DFT results

Ti₃Au₂NiInAl₂ (Amm2) | PBEsol | bulk modulus B_0: 141 GPa
Cs₄Ba₃SrBi₄ (I4̄2m) | PBEsol | bulk modulus B_0: 12 GPa
YSc₃P₄ (Pm3̄m) | PET-OMAD-S (machine-learned potential) | bulk modulus B_0: 100 GPa
Ir₂PtCu₂Al₃ (Cmm2) | PET-MAD-S 1.6 (machine-learned potential) | bulk modulus B_0: 189 GPa
Ti2Hf2CN3 (Imm2) | PET-OMat-S (machine-learned potential) | bulk modulus B_0: 256 GPa
Al₂PTaO₈ (Cmmm) | PBEsol | bulk modulus B_0: 238 GPa
NbW (Cmme) | r2SCAN | bulk modulus B_0: 238 GPa
ordered Ba₀.₅Ca₀.₅Se (P4/mmm) | PBEsol | bulk modulus B_0: 45 GPa
InAlWO₆ (P3̄1c) | PBEsol | bulk modulus B_0: 176 GPa
HfIr5Al4 (P4/mmm) | PBEsol | bulk modulus B_0: 243 GPa
Rb₂NiBr₅ (I4mm) | r2SCAN | bulk modulus B_0: 13 GPa
MgCuInTeS2 (Cm) | MACE-MPA-0 (machine-learned potential) | bulk modulus B_0: 53 GPa
SrIrNiP2 (I-4m2) | PBEsol | bulk modulus B_0: 88 GPa
FeNiCu₂ (I4̄m2) | MACE-MPA-0 (machine-learned potential) | bulk modulus B_0: 169 GPa
WNi3Ga2 (P4/mmm) | PET-OMat-S (machine-learned potential) | bulk modulus B_0: 178 GPa
Y₂VAsO₈ (I4̄m2) | PET-OMat-S (machine-learned potential) | bulk modulus B_0: 124 GPa
Li₂GaRhO₄ (P2/m) | SevenNet-0 (machine-learned potential) | bulk modulus B_0: 123 GPa
LaCu₂Al₃ (P6/mmm) | HSE06 | bulk modulus B_0: 91 GPa
SrPbZnO2ICl (Cm) | PBEsol | bulk modulus B_0: 29 GPa
CuSiAsS (R3m) | SevenNet-0 (machine-learned potential) | bulk modulus B_0: 69 GPa
MgScCuSn (F4̄3m) | HISS | bulk modulus B_0: 72 GPa
AgAl₃ (Pmmm) | PET-OMAD-S (machine-learned potential) | bulk modulus B_0: 89 GPa
CdZn₃Te₂Se₂ (Pmm2) | PBEsol | bulk modulus B_0: 54 GPa
Cu4SnPbSe6 (Cm) | PBEsol | bulk modulus B_0: 63 GPa
MoTi₃N₄ (Pmmm) | MACE-MPA-0 (machine-learned potential) | bulk modulus B_0: 287 GPa
ScWN₃ (P2₁/m) | PET-OMAD-S (machine-learned potential) | bulk modulus B_0: 94 GPa
RhZn₂Ga (P4/mmm) | PET-MAD-S 1.6 (machine-learned potential) | bulk modulus B_0: 129 GPa
Ba₂Zn₂SnAs (P6̄m2) | MACE-MPA-0 (machine-learned potential) | bulk modulus B_0: 36 GPa
Ba₂MgInAl₆ (C222) | PET-OMat-S (machine-learned potential) | bulk modulus B_0: 45 GPa
Ti₃Cu (Pm3̄n) | N12 | bulk modulus B_0: 121 GPa
La₂IrGaSb (P4/mmm) | MACE-MPA-0 (machine-learned potential) | bulk modulus B_0: 65 GPa
Heusler Co₂FeSn (Fm3̄m) | HSE06 | bulk modulus B_0: 155 GPa